Calculated properties

When S on Si's site next to Sn on Si's site in diamond cubic Si in Fd-3m (charge 0) is calculated with r2SCAN meta-GGA (remark: such values missed their lab check; one k-point can split like atoms by about 0.3 eV; the frozen core may make Si's shifts 10 to 20% too large), the average change in silicon 2p binding energy from its perfect-crystal value for 2 atoms 3.0 Å from the defect center (initial-state approximation) is 0.56 eV, the Si 2p E<sub>B</sub>(defective) − E<sub>B</sub>(pristine) in the initial-state picture for an atom 3.1 Å from the defect centre is 0.53 eV, the average change in silicon 2p binding energy from its perfect-crystal value for 3 atoms 3.2 Å from the defect center (initial-state approximation) is 0.11 eV, the average change in silicon 2p binding energy from its perfect-crystal value for 2 atoms 4.0 Å from the defect center (initial-state approximation) is 0.10 eV, the average change in silicon 2p binding energy from its perfect-crystal value for 3 atoms 4.8 Å from the defect center (initial-state approximation) is 0.07 eV and the average change in silicon 2p binding energy from its perfect-crystal value for 3 atoms 4.9 Å from the defect center (initial-state approximation) is 0.10 eV.